Simulation summary

RuAl (ruthenium aluminide) (Pm-3m, No. 221), C-C pair (interstitial C), CsCl type structure, 108-site supercell by PBEsol on rescaled r2SCAN geometries (remark: not checked against measurements) -> binding energy E<sub>b</sub> in the most energetically favorable arrangement identified (positive values indicate attraction) -0.045 eV
CuAl<sub>2</sub> (copper dialuminide) (I4/mcm, No. 140), C-F pair (interstitial C and interstitial F), θ phase structure, 96-site supercell, 3.10 Å apart, sharing no host neighbours, C beside 4 Al, F beside 2 Al by r²SCAN (remark: not checked against measurements; the interaction reaches far, so further shells and periodic images may matter) -> binding energy of the complex (positive if association is favoured) 0.280 eV
Cu (Fm-3m), Mn-P pair (Mn on Cu's site and P on Cu's site), 108-site supercell, 4.41 Å apart, on lattice sites 4.37 Å apart, sharing 2 host neighbours by RPBE on rescaled r2SCAN geometries (remark: the same calculation in r2SCAN missed its lab check on indium's pairs in Cu and Ag) -> binding energy of the complex (positive if association is favoured) 0.017 eV
Ru (ruthenium) (P6<sub>3</sub>/mmc, No. 194), Cu-H pair (Cu on Ru's site and interstitial H), 96-site supercell, 3.56 Å apart, sharing 2 host neighbours, H beside 6 Ru by RPBE on rescaled r2SCAN geometries (remark: not checked against measurements) -> binding energy of the complex (positive if association is favoured) -0.003 eV